Calculated properties

crystal  space group  case  method  cleavage energy [J/m^2]
InS  No. 194  two-dimensional (2D) nanosheet, layer count 2  PBE+D3(BJ)  0.3
4H-SnS2  P63mc  sheet, 3 layers  PBE+D3(BJ)  0.3
monoclinic GaTe  C2/m  sheet, 3 layers  PBE+D3(BJ)  0.3
graphite (C)  No. 194  two-dimensional (2D) nanosheet, layer count 3  DFT-LDA  0.1